Calculated properties

SiMe3Cl adsorbed on α-cristobalite SiO2(101) with 4.9 F per nm², non-dissociative adsorption, θ = 0.61 nm⁻² by ωB97M-V//r²SCAN+rVV10 (remark: not checked against measurements) -> ΔE_ads (negative means binding) -0.47 eV